Formula  System  Method  Mo-Cl internuclear distance for the bond broken in going from reactants to products [Å]  Mayer bond order (MBO) of the Mo–Cl bond cleaved during the reaction  Si–Cl distance (bond formed in the reaction) [Å]  Si-Cl Mayer bond order (bond formed by the reaction)
reactant complex (RC) for the abstraction MoCl5(g) + SiCl3(g) → MoCl4(g) + SiCl4(g)  spin multiplicity 3  ωB97X-D3(BJ)  2.22  1.14  3.86  0.00